Computed values

crystal, symmetry, method, binding energy of a hydrogen-like donor [meV], orbital radius of a hydrogen-like donor [Å], static permittivity that screens a point charge
YCuOSe, P4/nmm, GGA-PBEsol, 10.0, 37.6, 19.2
Sc2In4O9, P-3c1, r²SCAN, 27.0, 18.7, 14.1